Simulation summary

SiH(NMe2)3 adsorbed on bare AlN(10-10) (molecularly adsorbed at 1.08 per nm²) was studied in HSE06-D3//r2SCAN+rVV10 (remark: not checked against measurements; at best metastable, as a reacted form is lower in r2SCAN+rVV10), where its adsorption energy (negative if bound) equals -2.81 eV.

AlF(ads) on Mo(110) was studied in RPBE//rev-vdW-DF2 (remark: the same calculation in rev-vdW-DF2 missed its lab check), where its adsorption energy E<sub>ads</sub> (negative = bound) equals -2.29 eV and its formation energy E<sub>f</sub> with respect to solid aluminum and gaseous HF and H<sub>2</sub> equals -2.24 eV.

ZrCp(NMe2)3 adsorbed on Si(100)-(2×1), with one OH and one H on each dimer, and every OH on the same side of the row (molecularly adsorbed at 0.85 per nm²) was studied in ωB97M-V//r2SCAN+rVV10 (remark: not checked against measurements; at best metastable, as a reacted form is lower in r2SCAN+rVV10), where its adsorption energy (negative if bound) equals -1.03 eV.

Within r2SCAN+rVV10, HNEtMe adsorbed on bare NiSi(010), in the setting Pnma, whose b is the shortest axis (molecularly adsorbed at 0.89 per nm²) (remark: not checked against measurements; the thin slab distorts; the surface is metastable, as it has a lower form) is found to have an adsorption energy (negative if bound) of -1.80 eV.